DFT results

Q: What does sX-LDA give for the (001) surface of Sr2CdO3 in Immm (10.4 Å film) (remark: doubtful: it includes the strain energy of another functional's geometry)?
A: The surface energy is 1.3 J/m².

Q: What does r²SCAN give for an Ag(311) slab (8.6 Å film)?
A: The surface energy is 1.1 J/m².
When Ag (Fm-3m) is measured, the mean surface energy is 1.13 J/m² (solid-vapor interface).

Task: estimate the optB88-vdW result for a monoclinic Pd2Au8Ag(001) slab in C2/m, no. 12 (12.3 Å film) (remark: doubtful: it includes the strain energy of another functional's geometry).
Answer: surface energy 1.6 J/m²

Task: estimate the PBEsol result for a tetragonal Fe4CoPt3(100) slab in I4/mmm, no. 139 (3.8 Å film).
Answer: surface energy 2.5 J/m²